DFT results

compound, system, method, N–Cl interatomic distance (central atom to ligand) [angstrom], bond angle ∠(Cl–N–Cl) [deg]
gaseous NCl3, name: nitrogen trichloride, ωB97X-D3(BJ), 1.735, 108